Simulation summary

Q: What does PBE give for tantalum pentoxide (space group Pmmn, No. 59) (ε_biax = -0.5% in the (001) plane)?
A: The maximum first-shell bond length around tantalum is 2.212 angstrom and the (001) out-of-plane strain is 0.293 %.